At the HSE06 level, a Te–Se defect pair (Te$_{\mathrm{Si}}$–Se$_{\mathrm{Si}}$) in c-silicon (net spin 0 μB at charge +2 and 1 μB at charge +1) (remark: such barriers missed their lab check, and real ones can be far lower) shows an E$_b$ (Marcus), electron capture, q = +2 of 0.78 eV.